According to DFT-r2SCAN, the (110) surface plane of V4Co5Sb5 (space group I-4) (outermost layer Sb, subsurface Co, from the bulk band edges) has an ionization energy of 4.86 eV.

According to DFT-r2SCAN, a dilute Au solute in B2 ScAl (space group Pm-3m) (remark: it replaces Al) has a heat of solution at saturation of 0.43 eV and a change of volume of 4.1 Å³ per solute atom.